DFT results

HSE06 on r²SCAN geometries predicts that an O atom (bonded to 1 In, 1 Ga and 1 Zn; 2.31 Å from the defect) at interstitial H (charge +1; as a hydroxyl; nearest metals In at 2.6 Å, In at 2.7 Å, In at 2.7 Å, Zn at 2.9 Å and Ga at 2.9 Å) in amorphous In-Ga-Zn oxide (In:Ga:Zn = 5:1:6) (remark: such values missed their lab check; a learned potential made the glass; includes a lasting rearrangement of the glass) has a ¹⁷O C_Q of 4.39 MHz. LAK on r²SCAN geometries gives an O atom (neighbours Ga at 1.83 Å (which has 4 O), Zn at 1.90 Å (4 O), Zn at 2.09 Å (3 O); 2.58 Å from the defect) at an O vacancy with one H 2.1 Å away (charge -1; as H on metal; the missing O was bonded to 1 Ga and 2 Zn; the metals nearest to the vacant site are Ga at 1.4 Å, Zn at 1.7 Å, Zn at 1.7 Å, Zn at 2.9 Å and Ga at 3.2 Å) in amorphous Ga-Zn oxide (Ga:Zn = 1:5) (remark: such values missed their lab check; a learned potential made the glass; metals trap two of the electrons, and in HSE06 such forms are almost never as stable as charge +1) a ¹⁷O C_Q of 4.19 MHz and an electric field gradient asymmetry parameter of 0.75. r²SCAN with semicore states gives an O atom (bonded to 3 Ga at 1.83 to 1.91 Å) in non-crystalline Ga2O3 (defect-free, melt-quenched sample 8) (remark: such values missed their lab check; a learned potential made the glass) a ¹⁷O C_Q of 5.75 MHz. DFT-r2SCAN predicts that an O atom (bonded to 1 In and 3 Zn; 2.88 Å from the defect) at an O vacancy holding one H (charge -1; as H on metal; the missing O was bonded to 2 In and 2 Zn; nearest metals Zn at 1.9 Å, In at 1.9 Å, Zn at 2.4 Å, In at 2.6 Å and Zn at 3.0 Å) in amorphous In-Zn-O with In:Zn = 1:2 (remark: such values missed their lab check; a learned potential made the glass; it may ionize in a larger cell; metals trap two of the electrons, and in HSE06 such forms are almost never as stable as charge +1; the sign means little, as η is near 1) has a ¹⁷O C_Q of 3.47 MHz and an electric field gradient asymmetry parameter of 0.95. LAK on r²SCAN geometries gives an O atom (bonded to 3 Ga and 1 Zn at 1.91 to 2.17 Å) in amorphous mixed oxide of indium, gallium and zinc in the atomic proportions 1:4:1 (defect-free, melt-quenched sample 7) (remark: such values missed their lab check; a learned potential made the glass) a ¹⁷O C_Q of -1.41 MHz. LAK on r²SCAN geometries predicts that an O atom (bonded to 3 Ga; 3.06 Å from the defect) at an O vacancy (charge +2; the missing O was bonded to 1 Ga and 3 Zn; nearest metals Ga at 2.0 Å, Zn at 2.1 Å, Zn at 2.7 Å, Zn at 2.8 Å and Ga at 3.4 Å) in amorphous In-Ga-Zn oxide (In:Ga:Zn = 1:3:6) (remark: such values missed their lab check; a learned potential made the glass) has a ¹⁷O C_Q of 3.79 MHz. LAK on r²SCAN geometries predicts that an O atom (bonded to 1 In and 3 Zn; 3.61 Å from the defect) at an O vacancy with one H 2.3 Å away (charge -1; as H on metal; the missing O was bonded to 1 In and 4 Zn; the metals nearest to the vacant site are Zn at 1.5 Å, Zn at 1.7 Å, Zn at 2.0 Å, Zn at 2.4 Å and In at 2.4 Å) in amorphous In-Zn-O with In:Zn = 1:5 (remark: such values missed their lab check; a learned potential made the glass; it may ionize in a larger cell; metals trap two of the electrons, and in HSE06 such forms are almost never as stable as charge +1) has a ¹⁷O C_Q of 2.60 MHz. LAK on r²SCAN geometries gives an O atom (bonded to 1 In, 1 Ga and 3 Zn at 1.88 to 2.38 Å) in amorphous In-Ga-Zn oxide (In:Ga:Zn = 2:1:3) (defect-free, quenched sample 7) (remark: such values missed their lab check; a learned potential made the glass) a ¹⁷O C_Q of -0.95 MHz. LAK on r²SCAN geometries predicts that an O atom (bonded to 3 In and 1 Ga; to 2 In and 1 Ga without the defect; 3.79 Å from the defect) at an O vacancy (charge 0; the missing O was bonded to 3 In and 1 Ga; nearest metals In at 1.6 Å, In at 2.0 Å, Ga at 2.4 Å, In at 2.4 Å and In at 3.7 Å) in amorphous In-Ga-O with In:Ga = 1:1 (remark: such values missed their lab check; a learned potential made the glass) has a ¹⁷O C_Q of -2.56 MHz. DFT-r2SCAN gives an O atom (of a hydroxyl; neighbours Ga at 1.87 Å (which has 4 O), Ga at 2.00 Å (5 O); H at 0.982 Å; 0.98 Å from the defect) at interstitial H (charge -1; as a hydroxyl; nearest metals Ga at 2.3 Å, Ga at 2.4 Å, Ga at 2.6 Å, Ga at 3.0 Å and In at 3.3 Å) in amorphous In-Ga oxide (In:Ga = 1:2) (remark: such values missed their lab check; a learned potential made the glass; metals trap two of the electrons, and in HSE06 such forms are almost never as stable as charge +1) a ¹⁷O C_Q of 6.59 MHz and an electric field gradient asymmetry parameter of 0.67. DFT-r2SCAN gives an O atom (bonded to 2 In and 2 Zn; 3.89 Å from the defect) at interstitial H (charge -1; as a hydroxyl; nearest metals Zn at 2.5 Å, Zn at 2.6 Å, Zn at 2.7 Å, In at 2.9 Å and Zn at 3.2 Å) in amorphous In-Zn-O with In:Zn = 1:1 (remark: such values missed their lab check; a learned potential made the glass; it may ionize in a larger cell; metals trap two of the electrons, and in HSE06 such forms are almost never as stable as charge +1) a ¹⁷O C_Q of -1.44 MHz and an electric field gradient asymmetry parameter of 0.35. r²SCAN with semicore states predicts that an O atom (bonded to 4 In at 2.15 to 2.33 Å) in amorphous mixed oxide of indium, gallium and zinc in the atomic proportions 10:1:1 (defect-free, melt-quenched sample 6) (remark: such values missed their lab check; a learned potential made the glass) has a ¹⁷O C_Q of -1.57 MHz. DFT-r2SCAN gives an O atom (of a hydroxyl; neighbours Zn at 1.97 Å (which has 5 O), Zn at 2.00 Å (4 O), Zn at 2.02 Å (4 O); H at 1.000 Å; 1.0 Å from the defect) at interstitial H (charge -1; as a hydroxyl; nearest metals Zn at 2.2 Å, Zn at 2.4 Å, Zn at 2.5 Å, Zn at 2.5 Å and Zn at 2.6 Å) in amorphous In-Zn-O with In:Zn = 1:3 (remark: such values missed their lab check; a learned potential made the glass; it may ionize in a larger cell; metals trap two of the electrons, and in HSE06 such forms are almost never as stable as charge +1) a ¹⁷O C_Q of -4.18 MHz and an electric field gradient asymmetry parameter of 0.11. LAK on r²SCAN geometries gives an O atom (bonded to 3 Ga; 2.82 Å from the defect) at interstitial H (charge -1; as H on metal; nearest metals Ga at 1.6 Å, Ga at 2.0 Å, Ga at 2.5 Å, Ga at 3.1 Å and Zn at 3.4 Å) in amorphous Ga-Zn oxide (Ga:Zn = 2:1) (remark: such values missed their lab check; a learned potential made the glass; usually not the lowest form at this charge) a ¹⁷O C_Q of 3.50 MHz. LAK on r²SCAN geometries gives an O atom (bonded to 2 In and 1 Ga; 3.82 Å from the defect) at interstitial H (charge -1; as H on metal; nearest metals Ga at 1.7 Å, In at 1.8 Å, Zn at 3.0 Å, In at 3.0 Å and Zn at 3.1 Å) in amorphous mixed oxide of indium, gallium and zinc in the atomic proportions 2:1:2 (remark: such values missed their lab check; a learned potential made the glass; usually not the lowest form at this charge; includes a lasting rearrangement of the glass) a ¹⁷O C_Q of 4.64 MHz. LAK on r²SCAN geometries predicts that an O atom (bonded to 3 Ga at 1.86 to 1.97 Å) in amorphous Ga-Zn-O with Ga:Zn = 5:1 (defect-free, melt-quenched sample 4) (remark: such values missed their lab check; a learned potential made the glass) has a ¹⁷O C_Q of 4.88 MHz.